First-principles data

Task: estimate the MACE-MPA-0 (machine-learned potential) result for SrBaRu₂O₆ (P4/mmm, #123) ((001) in-plane biaxial strain of -1.5%, no out-of-plane cell relaxation).
Answer: strain energy 6.983 meV atom⁻¹ and mean in-plane stress σ∥ (positive = tensile) -5.988 GPa